Simulation summary

crystal, system, theory, remark, reaction threshold energy from thermochemistry at 0 K [eV]
electron-induced dipolar dissociation of gaseous SiBrI into I⁻ and SiBr⁺, -, r²SCAN-D4//ωB97X-D3(BJ), not checked against measurements, 7.34
dissociation of an isolated CoFCl₂ molecule into CoFCl and Cl⁻ upon capture of a free electron, -, CCSD(T)//ωB97X-D3(BJ), not checked against measurements, -1.52
dissociation of an isolated SO₂Cl₂ molecule into SO₂Cl and Cl⁻ upon capture of a free electron, -, r²SCAN-D4//ωB97X-D3(BJ), not checked against measurements, -1.08
gas-phase dissociative electron attachment e⁻ + Ge(iPr)Cl3 → GeCl3⁻ + iPr, -, PBE0-D3(BJ)//ωB97X-D3(BJ), not checked against measurements, -0.73
fragmentation of an isolated Co(SiH₃)(CO)₃ molecule into Co(SiH₃)(CO)₂⁻ and CO upon electron attachment, -, r²SCAN-D4//ωB97X-D3(BJ), not checked against measurements; the double hybrid and the other functionals disagree, 0.00
gas-phase ion-pair formation e⁻ + MoO(Me-amd) → Mo(Me-amd)⁺ + O⁻ + e⁻, "Me-amd: N,N'-dimethylacetamidinato", B2GP-PLYP-D3(BJ)//ωB97X-D3(BJ), not checked against measurements, 11.12
gas-phase RhBr(CO)⁺ production via e⁻ + RhBr(CO)₂ → RhBr(CO)⁺ + CO + 2e⁻, -, r²SCAN-D4//ωB97X-D3(BJ), not checked against measurements; an electronic state is unsure, 11.06
the gas-phase dissociative ionization e⁻ + Si(vinyl) → Si + C2H3⁺ + 2 e⁻, -, B2GP-PLYP-D3(BJ)//ωB97X-D3(BJ), not checked against measurements, 11.99